According to HSE06 ΔSCF on r²SCAN+rVV10 geometries, a Hf atom (in C12H28HfO4; bonded to 4 O, and to O of the surface) of reacted Hf(OiPr)4 (split into C9H21HfO3 (on O) and C3H7O (on Si)) on amorphous SiO2 with 4.1 OH per nm² (coverage 0.34 per nm²) (remark: its lab check passed, but had no case like this; one small patch, and a learned potential made the glass; the surface is metastable, as it has a lower form; its calibration, in a metal, may not carry over; other products may be lower; less sure for a transition metal in a compound) has a core-level Hf 4f7/2 binding energy (from the vacuum level of the adsorbate-free surface, calibrated to one measured line) of 21.31 eV.